Calculated properties

| crystal | space group | method | result |
|---|---|---|---|
| Y5ZrBi6 | #12 | r²SCAN+rVV10 | average Bader volume per Y atom 17.3 Å3; average Bader volume per Zr atom 17.7 Å3; average Bader volume per Bi atom 42.9 Å3 |
| Na2SrThBr8 | #10 | r²SCAN+rVV10 | average Bader volume per Na atom 9.8 Å3; average Bader volume per Sr atom 19.8 Å3; average Bader volume per Th atom 21.3 Å3; average Bader volume per Br atom 43.1 Å3 |
| K3Sc2USe6 | #12 | r²SCAN+rVV10 | average Bader volume per K atom 21.1 Å3; average Bader volume per Sc atom 11.2 Å3; average Bader volume per U atom 22.1 Å3; average Bader volume per Se atom 36.6 Å3 |
| K3Sc2NpS6 | #12 | r2SCAN | average Bader volume per K atom 20.8 Å3; average Bader volume per Sc atom 10.5 Å3; average Bader volume per Np atom 20.7 Å3; average Bader volume per S atom 31.7 Å3 |